Calculated properties

Q: What does DFT (r2SCAN) give for In-site Zn (ZnIn) (site 1 of 3) in tetragonal In5Al2As7 (space group I-4m2) (1 of 10 replaced)?
A: The substitutional energy is 0.72 eV.

Task: estimate the MACE-MPA-0+D3(BJ) (machine-learned potential) result for a neutral Se interstitial (Se_i) in trigonal BiSb5Se3Te6 (space group P3m1) (supercell size: 45 atoms, reference: pure elements).
Answer: energy of formation 1.10 eV

Task: estimate the rVV10 result for Ta-site W (WTa) (10-fold site) in tetragonal Ta3S2 (space group I4/mmm) (1 of 15 replaced).
Answer: electronic density of states near the Fermi level (within about 0.4 eV) 0.515 states/eV per atom

Task: estimate the HSE12s result for trigonal Rb2LiTiCl6 (space group P-3m1).
Answer: wavenumber of the lowest-lying optical phonon at the Brillouin zone centre (negative if imaginary) -417.3 1/cm

Task: estimate the DFT (r2SCAN) result for the (001) surface of orthorhombic Sc2SbSe (space group Pmmn) (film thickness 6.9 Å).
Answer: average nearest-neighbor distance 2.779 Å, film thickness (nucleus to nucleus) 5.854 Å and shortest interatomic distance d_min 2.747 Å

Task: estimate the hybrid DFT (HSE06) result for Zn-site Al (AlZn) in hexagonal SrIrZn2 (space group P63/mmc) (1 of 16 replaced) (remark: doubtful: the cells may differ in a second way, such as a distortion that only some of them made, so their differences needn't come from the stated change).
Answer: substitutional energy -0.91 eV

Q: What does DFT (r2SCAN) give for a neutral I interstitial (I_i) in triclinic Y6RuI10 (space group P-1) (supercell size: 34 atoms, reference: pure elements) (remark: doubtful: the cell isn't fully relaxed)?
A: The energy of formation is -0.80 eV.

Q: What does DFT (PBEsol) give for a (101) thin film of Au2In (roughly 9 Å in thickness, outermost In sites occupied by Bi)?
A: The WF is 4.00 eV.

Q: What does MACE-MPA-0 (machine-learned potential) give for Hf5In (space group P-62m)?
A: The wavenumber of the lowest-lying optical phonon at the Brillouin zone centre (negative if imaginary) is 48.64 1/cm.

Task: estimate the r2SCAN+rVV10 result for monoclinic YFeF6 (space group C2/m) (remark: doubtful).
Answer: b lattice parameter 7.844 Å

Q: What does DFT (r2SCAN) give for Eu substituting for La in hexagonal La2O3 (space group P-3m1) (1 in 18)?
A: The net μ_spin per cell is 6 μ_B and the largest on-site spin moment is 6.053 μ_B.

Task: estimate the vdW-DF2 result for O-site P (PO) (4-fold site) in hexagonal Ba4Ta2O9 (space group P63/m) (1 of 18 replaced).
Answer: net μ_spin per cell 1 μ_B

Q: What does MACE-MPA-0 (machine-learned potential) give for tetragonal SrMg6In2 (space group P4/mmm)?
A: The E_form is -0.14 eV per atom.

Task: estimate the DFT (r2SCAN) result for a neutral N interstitial (N_i) in orthorhombic Ag4Al3 (space group Immm) (35-site supercell, μ_Ag at the Ag-rich limit).
Answer: energy of formation 0.14 eV

Q: What does MACE-MPA-0+D3(BJ) (machine-learned potential) give for monoclinic IrPS3Se (space group C2/m)?
A: The cell volume per atom is 20.6 Å³/atom.

Task: estimate the HSE12 result for rhombohedral KGdTe2 (space group R-3m).
Answer: total magnetic moment per atom 1.75 Bohr magnetons per atom

Q: What does DFT (PBEsol) give for the (010) surface of Ti2VN3 (space group P21/m) (8.8 Å film)?
A: The surface energy per unit area is 2.69 J m⁻².

Q: What does PET-OMat-S (machine-learned potential) give for a neutral Hf-on-Ta antisite defect (HfTa) in hexagonal HfTaB4 (space group P6/mmm) (supercell size: 54 atoms, reference: pure elements)?
A: The energy of formation is -1.16 eV.

Task: estimate the DFT (PBEsol) result for the (110) surface of tetragonal Mg3Zn2Sn (space group P4/mmm) (film thickness 11.7 Å).
Answer: electronic density of states near the Fermi level (within about 0.2 eV) 0.384 states/eV per atom

Task: estimate the hybrid DFT (HSE06) result for O-site N (NO) (site 4 of 5) in triclinic Na2H4NiSe2O10 (space group P-1) (1 of 20 replaced).
Answer: calculated largest E_g near the Fermi energy 2.815 eV, calculated energy gap between occupied and unoccupied states 2.815 eV, net μ_spin per cell 5 μ_B and largest on-site spin moment 1.775 μ_B

Q: What does BEEF-vdW give for the (110) surface of tetragonal MoP (molybdenum monophosphide) (space group I41md) (film thickness 5.6 Å)?
A: The WF is 4.68 eV.

Task: estimate the DFT (r2SCAN) result for a neutral P vacancy (site 1 of 2) in In6N2P3As (space group Cm) (36-atom cell, from the pure elements).
Answer: energy of formation 1.90 eV

Q: What does BLYP give for Sn substituting for Ga in Sc3GaN4 (space group C2/m) (1 in 4) (remark: doubtful: it includes the strain energy of another functional's geometry)?
A: The substitutional energy is 1.49 eV.

Q: What does DFT (PBEsol) give for the (101) surface of tetragonal Ta4GeSi (space group P4/mcc) (film thickness 5.9 Å)?
A: The WF is 4.03 eV.